Computed values

With Ziman's formula (on r2SCAN's electron-phonon coupling, with PBEsol's spin-orbit correction), we obtain for ReIr (#187) a rise of the phonon-limited resistivity with temperature at 300 K in r2SCAN, with any correction for spin-orbit coupling of 0.366 % per K. With Ziman's formula (on r2SCAN's electron-phonon coupling, with PBEsol's spin-orbit correction), we obtain for Hf₂ZrSb (#63) a rise of the phonon-limited resistivity with temperature at 300 K in r2SCAN, with any correction for spin-orbit coupling of 0.348 % per K. Calculations on Ti7TaC8 (Fm-3m) with Ziman's formula (on r2SCAN's electron-phonon coupling, with PBEsol's spin-orbit correction) yield a rise of the phonon-limited resistivity with temperature at 300 K in r2SCAN, with any correction for spin-orbit coupling of 0.532 % per K. Calculations on Th3Au (Cmcm) with Ziman's formula (on r2SCAN's electron-phonon coupling, with PBEsol's spin-orbit correction) yield a rise of the phonon-limited resistivity with temperature at 300 K in r2SCAN, with any correction for spin-orbit coupling of 0.340 % per K.